First-principles data

Formula; Symmetry; Method; Formation enthalpy [eV per atom]
MoSTe; R3m; SevenNet-l3i5+D3(BJ) (machine-learned potential); -0.57
MnSb4; C2/m, no. 12; PET-OMat-S (machine-learned potential); 0.06